Q: What does r2SCAN+rVV10 give for amorphous Ge47Te36Se17 (remark: a learned potential made the glass; this method failed its lab check; its conductivities tend to be low)?
A: The κAF at 600 K is 0.166 W/mK.

Task: estimate the r2SCAN+rVV10 result for amorphous Zr58Al37Ti5 oxide (remark: a learned potential made the glass; this method failed its lab check; its conductivities tend to be low).
Answer: κAF at 600 K 1.30 W/mK